DFT results

## LiSmP₄O₁₂ (C2/c, no. 15)
r²SCAN results
highest principal lattice thermal conductivity (LTC) at 300 K from an r2SCAN phonon BTE calculation: 3.57 W m⁻¹ K⁻¹
phonon MFP at 50% of cumulative κL at 300 K from the Boltzmann transport equation with r2SCAN: 35.3 nm
lattice contribution to the thermal conductivity at 300 K (directional average, single isotope per element, r2SCAN + BTE): 3.25 W m⁻¹ K⁻¹
Γ_4ph/Γ_total of heat-carrying phonons at 300 K (r2SCAN, BTE): 13 %

## Na2CuP (Cmcm), temperature: 300
r²SCAN results
highest principal lattice thermal conductivity (LTC) at 300 K from an r2SCAN phonon BTE calculation: 3.92 W m⁻¹ K⁻¹
lattice contribution to the thermal conductivity at 300 K (directional average, single isotope per element, r2SCAN + BTE): 3.05 W m⁻¹ K⁻¹
Γ_4ph/Γ_total of heat-carrying phonons at 300 K (r2SCAN, BTE): 12 %
phonon MFP at 50% of cumulative κL at 300 K from the Boltzmann transport equation with r2SCAN: 11.0 nm

## YZnON (P3m1, no. 156), temperature: 300
r²SCAN results
highest principal lattice thermal conductivity (LTC) at 300 K from an r2SCAN phonon BTE calculation: 8.83 W m⁻¹ K⁻¹
lattice contribution to the thermal conductivity at 300 K (directional average, single isotope per element, r2SCAN + BTE): 8.80 W m⁻¹ K⁻¹
Γ_4ph/Γ_total of heat-carrying phonons at 300 K (r2SCAN, BTE): 10 %
phonon MFP at 50% of cumulative κL at 300 K from the Boltzmann transport equation with r2SCAN: 25.4 nm

## KCu₂VS₄ (Ama2, no. 40), temperature: 300
r²SCAN results
highest principal lattice thermal conductivity (LTC) at 300 K from an r2SCAN phonon BTE calculation: 0.71 W m⁻¹ K⁻¹
smallest principal value of the lattice thermal conductivity tensor at 300 K calculated with the r²SCAN functional: 0.26 W m⁻¹ K⁻¹
ratio of the largest to the smallest principal lattice thermal conductivity at 300 K calculated with r2SCAN: 2.7
lattice contribution to the thermal conductivity at 300 K (directional average, single isotope per element, r2SCAN + BTE): 0.44 W m⁻¹ K⁻¹
mean fractional phonon linewidth ⟨Γ/ω⟩ at T = 300 K from r²SCAN: 7.2 %
off-diagonal share of the lattice thermal conductivity at 300 K from r2SCAN Boltzmann transport: 31 %

## CdTh(PO₄)₂ (P-1, no. 2), temperature: 300
r²SCAN results
highest principal lattice thermal conductivity (LTC) at 300 K from an r2SCAN phonon BTE calculation: 2.33 W m⁻¹ K⁻¹
lattice contribution to the thermal conductivity at 300 K (directional average, single isotope per element, r2SCAN + BTE): 2.01 W m⁻¹ K⁻¹
Γ_4ph/Γ_total of heat-carrying phonons at 300 K (r2SCAN, BTE): 11 %
phonon MFP at 50% of cumulative κL at 300 K from the Boltzmann transport equation with r2SCAN: 9.8 nm

## C-type Y₂O₃, temperature: 300
r²SCAN results
highest principal lattice thermal conductivity (LTC) at 300 K from an r2SCAN phonon BTE calculation: 13.24 W m⁻¹ K⁻¹
lattice contribution to the thermal conductivity at 300 K (directional average, single isotope per element, r2SCAN + BTE): 13.32 W m⁻¹ K⁻¹
Γ_4ph/Γ_total of heat-carrying phonons at 300 K (r2SCAN, BTE): 2 %
phonon MFP at 50% of cumulative κL at 300 K from the Boltzmann transport equation with r2SCAN: 129.5 nm

## NaYO₂ (R-3m, no. 166), temperature: 300, grain: 20
r²SCAN results
highest principal lattice thermal conductivity (LTC) at 300 K from an r2SCAN phonon BTE calculation: 10.32 W m⁻¹ K⁻¹
lattice contribution to the thermal conductivity at 300 K (directional average, single isotope per element, r2SCAN + BTE): 8.31 W m⁻¹ K⁻¹
Γ_4ph/Γ_total of heat-carrying phonons at 300 K (r2SCAN, BTE): 12 %
phonon MFP at 50% of cumulative κL at 300 K from the Boltzmann transport equation with r2SCAN: 20.8 nm

## BaAl2Ge2O8 (R-3), temperature: 300
r²SCAN results
highest principal lattice thermal conductivity (LTC) at 300 K from an r2SCAN phonon BTE calculation: 4.96 W m⁻¹ K⁻¹
lattice contribution to the thermal conductivity at 300 K (directional average, single isotope per element, r2SCAN + BTE): 3.91 W m⁻¹ K⁻¹
Γ_4ph/Γ_total of heat-carrying phonons at 300 K (r2SCAN, BTE): 11 %
phonon MFP at 50% of cumulative κL at 300 K from the Boltzmann transport equation with r2SCAN: 6.9 nm

## DyBiThO₂ (P4/nmm, no. 129), temperature: 300
r²SCAN results
highest principal lattice thermal conductivity (LTC) at 300 K from an r2SCAN phonon BTE calculation: 7.28 W m⁻¹ K⁻¹
lattice contribution to the thermal conductivity at 300 K (directional average, single isotope per element, r2SCAN + BTE): 5.62 W m⁻¹ K⁻¹
Γ_4ph/Γ_total of heat-carrying phonons at 300 K (r2SCAN, BTE): 8 %
phonon MFP at 50% of cumulative κL at 300 K from the Boltzmann transport equation with r2SCAN: 19.6 nm

## TiGeO₄ (Cmmm, no. 65), temperature: 300
r²SCAN results
highest principal lattice thermal conductivity (LTC) at 300 K from an r2SCAN phonon BTE calculation: 28.53 W m⁻¹ K⁻¹
smallest principal value of the lattice thermal conductivity tensor at 300 K calculated with the r²SCAN functional: 13.12 W m⁻¹ K⁻¹
ratio of the largest to the smallest principal lattice thermal conductivity at 300 K calculated with r2SCAN: 2.2
lattice contribution to the thermal conductivity at 300 K (directional average, single isotope per element, r2SCAN + BTE): 19.85 W m⁻¹ K⁻¹
mean relative spectral width of the phonon modes at 300 K from Boltzmann transport theory at the r²SCAN level: 2.3 %
phonon MFP at 50% of cumulative κL at 300 K from the Boltzmann transport equation with r2SCAN: 25.5 nm

## Fr2PoO3 (P21/c), temperature: 300
r²SCAN results
highest principal lattice thermal conductivity (LTC) at 300 K from an r2SCAN phonon BTE calculation: 0.64 W m⁻¹ K⁻¹
lattice contribution to the thermal conductivity at 300 K (directional average, single isotope per element, r2SCAN + BTE): 0.57 W m⁻¹ K⁻¹
Γ_4ph/Γ_total of heat-carrying phonons at 300 K (r2SCAN, BTE): 16 %
phonon MFP at 50% of cumulative κL at 300 K from the Boltzmann transport equation with r2SCAN: 8.3 nm
lattice thermal conductivity along the a axis at 300 K from the Boltzmann transport equation with r2SCAN: 0.46 W m⁻¹ K⁻¹
phonon thermal conductivity along b at 300 K from r²SCAN Boltzmann transport calculations: 0.64 W m⁻¹ K⁻¹

## LaAcBr₆ (P-6, no. 174), temperature: 300
r²SCAN+rVV10 results
highest principal lattice thermal conductivity (LTC) at 300 K from an r2SCAN phonon BTE calculation: 2.10 W m⁻¹ K⁻¹
lattice thermal conductivity along the least conductive direction at 300 K (BTE, r2SCAN): 1.17 W m⁻¹ K⁻¹
κL anisotropy (max/min) at 300 K from the r²SCAN phonon BTE: 1.80
lattice contribution to the thermal conductivity at 300 K (directional average, single isotope per element, r2SCAN + BTE): 1.48 W m⁻¹ K⁻¹
mean relative spectral width of the phonon modes at 300 K from Boltzmann transport theory at the r²SCAN level: 2.1 %
off-diagonal share of the lattice thermal conductivity at 300 K from r2SCAN Boltzmann transport: 10 %

## SrPbGeS₄ (Ama2, no. 40), temperature: 300
r²SCAN results
highest principal lattice thermal conductivity (LTC) at 300 K from an r2SCAN phonon BTE calculation: 0.46 W m⁻¹ K⁻¹
lattice thermal conductivity along the least conductive direction at 300 K (BTE, r2SCAN): 0.38 W m⁻¹ K⁻¹
κL anisotropy (max/min) at 300 K from the r²SCAN phonon BTE: 1.23
lattice contribution to the thermal conductivity at 300 K (directional average, single isotope per element, r2SCAN + BTE): 0.42 W m⁻¹ K⁻¹
mean relative spectral width of the phonon modes at 300 K from Boltzmann transport theory at the r²SCAN level: 6.7 %
off-diagonal share of the lattice thermal conductivity at 300 K from r2SCAN Boltzmann transport: 39 %

## sulvanite-type Cu₃VTe₄, temperature: 300
r²SCAN results
highest principal lattice thermal conductivity (LTC) at 300 K from an r2SCAN phonon BTE calculation: 6.36 W m⁻¹ K⁻¹
lattice contribution to the thermal conductivity at 300 K (directional average, single isotope per element, r2SCAN + BTE): 6.50 W m⁻¹ K⁻¹
Γ_4ph/Γ_total of heat-carrying phonons at 300 K (r2SCAN, BTE): 12 %
phonon MFP at 50% of cumulative κL at 300 K from the Boltzmann transport equation with r2SCAN: 100.2 nm

## KIrS2 (R-3m), temperature: 300
r²SCAN results
highest principal lattice thermal conductivity (LTC) at 300 K from an r2SCAN phonon BTE calculation: 19.05 W m⁻¹ K⁻¹
lattice contribution to the thermal conductivity at 300 K (directional average, single isotope per element, r2SCAN + BTE): 14.14 W m⁻¹ K⁻¹
Γ_4ph/Γ_total of heat-carrying phonons at 300 K (r2SCAN, BTE): 18 %
phonon MFP at 50% of cumulative κL at 300 K from the Boltzmann transport equation with r2SCAN: 62.5 nm

## NbBO₄ (I4₁/a, no. 88), temperature: 300, grain: 20
r²SCAN results
highest principal lattice thermal conductivity (LTC) at 300 K from an r2SCAN phonon BTE calculation: 24.19 W m⁻¹ K⁻¹
lattice contribution to the thermal conductivity at 300 K (directional average, single isotope per element, r2SCAN + BTE): 19.72 W m⁻¹ K⁻¹
Γ_4ph/Γ_total of heat-carrying phonons at 300 K (r2SCAN, BTE): 2 %
phonon MFP at 50% of cumulative κL at 300 K from the Boltzmann transport equation with r2SCAN: 44.1 nm

## BaBr₂ (P4/n, no. 85), temperature: 300
r²SCAN+rVV10 results
highest principal lattice thermal conductivity (LTC) at 300 K from an r2SCAN phonon BTE calculation: 0.73 W m⁻¹ K⁻¹
lattice contribution to the thermal conductivity at 300 K (directional average, single isotope per element, r2SCAN + BTE): 0.67 W m⁻¹ K⁻¹
Γ_4ph/Γ_total of heat-carrying phonons at 300 K (r2SCAN, BTE): 8 %
phonon MFP at 50% of cumulative κL at 300 K from the Boltzmann transport equation with r2SCAN: 13.0 nm

## Tl₃TmU₅O₁₈ (P-1, no. 2), temperature: 300
r²SCAN results
highest principal lattice thermal conductivity (LTC) at 300 K from an r2SCAN phonon BTE calculation: 3.48 W m⁻¹ K⁻¹
lattice contribution to the thermal conductivity at 300 K (directional average, single isotope per element, r2SCAN + BTE): 3.05 W m⁻¹ K⁻¹
Γ_4ph/Γ_total of heat-carrying phonons at 300 K (r2SCAN, BTE): 10 %
phonon MFP at 50% of cumulative κL at 300 K from the Boltzmann transport equation with r2SCAN: 9.4 nm

## YbMg₄S₅ (R-3m, no. 166), temperature: 300
r²SCAN results
highest principal lattice thermal conductivity (LTC) at 300 K from an r2SCAN phonon BTE calculation: 5.40 W m⁻¹ K⁻¹
lattice thermal conductivity along the least conductive direction at 300 K (BTE, r2SCAN): 2.45 W m⁻¹ K⁻¹
κL anisotropy (max/min) at 300 K from the r²SCAN phonon BTE: 2.20
lattice contribution to the thermal conductivity at 300 K (directional average, single isotope per element, r2SCAN + BTE): 4.53 W m⁻¹ K⁻¹
mean relative spectral width of the phonon modes at 300 K from Boltzmann transport theory at the r²SCAN level: 1.6 %
off-diagonal share of the lattice thermal conductivity at 300 K from r2SCAN Boltzmann transport: 9 %

## Sm₂VO₄(PO₄) (C2/m, no. 12)
r²SCAN results
highest principal lattice thermal conductivity (LTC) at 300 K from an r2SCAN phonon BTE calculation: 9.23 W m⁻¹ K⁻¹
phonon MFP at 50% of cumulative κL at 300 K from the Boltzmann transport equation with r2SCAN: 44.1 nm
lattice contribution to the thermal conductivity at 300 K (directional average, single isotope per element, r2SCAN + BTE): 7.67 W m⁻¹ K⁻¹
Γ_4ph/Γ_total of heat-carrying phonons at 300 K (r2SCAN, BTE): 6 %

## RbNb(PO4)2 (R-3), temperature: 300
r²SCAN results
highest principal lattice thermal conductivity (LTC) at 300 K from an r2SCAN phonon BTE calculation: 1.66 W m⁻¹ K⁻¹
lattice contribution to the thermal conductivity at 300 K (directional average, single isotope per element, r2SCAN + BTE): 1.30 W m⁻¹ K⁻¹
Γ_4ph/Γ_total of heat-carrying phonons at 300 K (r2SCAN, BTE): 30 %
phonon MFP at 50% of cumulative κL at 300 K from the Boltzmann transport equation with r2SCAN: 2.7 nm

## NaLa₂TaO₆ (P2₁/c, no. 14), temperature: 300
r²SCAN results
highest principal lattice thermal conductivity (LTC) at 300 K from an r2SCAN phonon BTE calculation: 2.32 W m⁻¹ K⁻¹
lattice contribution to the thermal conductivity at 300 K (directional average, single isotope per element, r2SCAN + BTE): 2.18 W m⁻¹ K⁻¹
Γ_4ph/Γ_total of heat-carrying phonons at 300 K (r2SCAN, BTE): 9 %
phonon MFP at 50% of cumulative κL at 300 K from the Boltzmann transport equation with r2SCAN: 27.8 nm
lattice thermal conductivity along the a axis at 300 K from the Boltzmann transport equation with r2SCAN: 2.32 W m⁻¹ K⁻¹
phonon thermal conductivity along b at 300 K from r²SCAN Boltzmann transport calculations: 2.23 W m⁻¹ K⁻¹

## zircon-type PrVO₄
r²SCAN results
highest principal lattice thermal conductivity (LTC) at 300 K from an r2SCAN phonon BTE calculation: 11.32 W m⁻¹ K⁻¹
phonon MFP at 50% of cumulative κL at 300 K from the Boltzmann transport equation with r2SCAN: 46.5 nm
lattice contribution to the thermal conductivity at 300 K (directional average, single isotope per element, r2SCAN + BTE): 9.31 W m⁻¹ K⁻¹
Γ_4ph/Γ_total of heat-carrying phonons at 300 K (r2SCAN, BTE): 8 %
lattice thermal conductivity along the a axis at 300 K from the Boltzmann transport equation with r2SCAN: 8.30 W m⁻¹ K⁻¹
phonon thermal conductivity along b at 300 K from r²SCAN Boltzmann transport calculations: 8.30 W m⁻¹ K⁻¹

## MgZnB₂O₅ (P-1, no. 2), temperature: 300
r²SCAN results
highest principal lattice thermal conductivity (LTC) at 300 K from an r2SCAN phonon BTE calculation: 4.76 W m⁻¹ K⁻¹
lattice contribution to the thermal conductivity at 300 K (directional average, single isotope per element, r2SCAN + BTE): 3.25 W m⁻¹ K⁻¹
Γ_4ph/Γ_total of heat-carrying phonons at 300 K (r2SCAN, BTE): 17 %
phonon MFP at 50% of cumulative κL at 300 K from the Boltzmann transport equation with r2SCAN: 7.0 nm

## Bi₆MoO₁₂ (R-3, no. 148), temperature: 300
r²SCAN results
highest principal lattice thermal conductivity (LTC) at 300 K from an r2SCAN phonon BTE calculation: 1.54 W m⁻¹ K⁻¹
lattice thermal conductivity along the least conductive direction at 300 K (BTE, r2SCAN): 1.07 W m⁻¹ K⁻¹
κL anisotropy (max/min) at 300 K from the r²SCAN phonon BTE: 1.44
lattice contribution to the thermal conductivity at 300 K (directional average, single isotope per element, r2SCAN + BTE): 1.23 W m⁻¹ K⁻¹
mean fractional phonon linewidth ⟨Γ/ω⟩ at T = 300 K from r²SCAN: 7.9 %
relative coherence contribution to the lattice thermal conductivity at 300 K (r2SCAN): 45 %

## BaSi2B2O8 (P-3c1), temperature: 300
r²SCAN results
highest principal lattice thermal conductivity (LTC) at 300 K from an r2SCAN phonon BTE calculation: 6.51 W m⁻¹ K⁻¹
lattice contribution to the thermal conductivity at 300 K (directional average, single isotope per element, r2SCAN + BTE): 4.81 W m⁻¹ K⁻¹
Γ_4ph/Γ_total of heat-carrying phonons at 300 K (r2SCAN, BTE): 14 %
phonon MFP at 50% of cumulative κL at 300 K from the Boltzmann transport equation with r2SCAN: 4.6 nm

## cubic BN, temperature: 300
r²SCAN results
highest principal lattice thermal conductivity (LTC) at 300 K from an r2SCAN phonon BTE calculation: 850.32 W m⁻¹ K⁻¹
lattice contribution to the thermal conductivity at 300 K (directional average, single isotope per element, r2SCAN + BTE): 1881.94 W m⁻¹ K⁻¹
Γ_4ph/Γ_total of heat-carrying phonons at 300 K (r2SCAN, BTE): 1 %
phonon MFP at 50% of cumulative κL at 300 K from the Boltzmann transport equation with r2SCAN: 316.8 nm
lattice thermal conductivity along the a axis at 300 K from the Boltzmann transport equation with r2SCAN: 850.32 W m⁻¹ K⁻¹
phonon thermal conductivity along b at 300 K from r²SCAN Boltzmann transport calculations: 850.32 W m⁻¹ K⁻¹
lab value: thermal conductivity 6 W/(cm K) (cubic, 300 K)

## Cu₃Ga₃SiSe₈ (P-4, no. 81)
r²SCAN results
highest principal lattice thermal conductivity (LTC) at 300 K from an r2SCAN phonon BTE calculation: 6.45 W m⁻¹ K⁻¹
phonon MFP at 50% of cumulative κL at 300 K from the Boltzmann transport equation with r2SCAN: 192.7 nm
lattice contribution to the thermal conductivity at 300 K (directional average, single isotope per element, r2SCAN + BTE): 6.02 W m⁻¹ K⁻¹
Γ_4ph/Γ_total of heat-carrying phonons at 300 K (r2SCAN, BTE): 10 %

## RbSrBiO3 (P-3)
r²SCAN results
highest principal lattice thermal conductivity (LTC) at 300 K from an r2SCAN phonon BTE calculation: 1.06 W m⁻¹ K⁻¹
phonon MFP at 50% of cumulative κL at 300 K from the Boltzmann transport equation with r2SCAN: 7.0 nm
lattice contribution to the thermal conductivity at 300 K (directional average, single isotope per element, r2SCAN + BTE): 0.96 W m⁻¹ K⁻¹
Γ_4ph/Γ_total of heat-carrying phonons at 300 K (r2SCAN, BTE): 19 %

## LiSi6As3 (Cmc21), temperature: 300, grain: 50
r²SCAN results
highest principal lattice thermal conductivity (LTC) at 300 K from an r2SCAN phonon BTE calculation: 14.81 W m⁻¹ K⁻¹
lattice contribution to the thermal conductivity at 300 K (directional average, single isotope per element, r2SCAN + BTE): 13.19 W m⁻¹ K⁻¹
Γ_4ph/Γ_total of heat-carrying phonons at 300 K (r2SCAN, BTE): 11 %
phonon MFP at 50% of cumulative κL at 300 K from the Boltzmann transport equation with r2SCAN: 222.8 nm
lattice thermal conductivity along the a axis at 300 K from the Boltzmann transport equation with r2SCAN: 11.19 W m⁻¹ K⁻¹
phonon thermal conductivity along b at 300 K from r²SCAN Boltzmann transport calculations: 13.12 W m⁻¹ K⁻¹

## FePS (P2₁/c, no. 14), temperature: 300
r²SCAN results
highest principal lattice thermal conductivity (LTC) at 300 K from an r2SCAN phonon BTE calculation: 56.44 W m⁻¹ K⁻¹
smallest principal value of the lattice thermal conductivity tensor at 300 K calculated with the r²SCAN functional: 48.07 W m⁻¹ K⁻¹
ratio of the largest to the smallest principal lattice thermal conductivity at 300 K calculated with r2SCAN: 1.2
lattice contribution to the thermal conductivity at 300 K (directional average, single isotope per element, r2SCAN + BTE): 56.91 W m⁻¹ K⁻¹
mean fractional phonon linewidth ⟨Γ/ω⟩ at T = 300 K from r²SCAN: 0.1 %
Γ_4ph/Γ_total of heat-carrying phonons at 300 K (r2SCAN, BTE): 4 %

## RbP (P2₁2₁2₁, no. 19), temperature: 300
r²SCAN+rVV10 results
highest principal lattice thermal conductivity (LTC) at 300 K from an r2SCAN phonon BTE calculation: 1.29 W m⁻¹ K⁻¹
lattice thermal conductivity along the least conductive direction at 300 K (BTE, r2SCAN): 0.54 W m⁻¹ K⁻¹
κL anisotropy (max/min) at 300 K from the r²SCAN phonon BTE: 2.39
lattice contribution to the thermal conductivity at 300 K (directional average, single isotope per element, r2SCAN + BTE): 0.80 W m⁻¹ K⁻¹
mean relative phonon linewidth at 300 K (dispersion-corrected r2SCAN): 3.3 %
relative coherence contribution to the lattice thermal conductivity at 300 K (dispersion-corrected r2SCAN): 15 %